We ran DD-RSH-CAM+SOC on SrCdWMoO8 (I-4, #82) and found that its calculated band gap is 5.92 eV.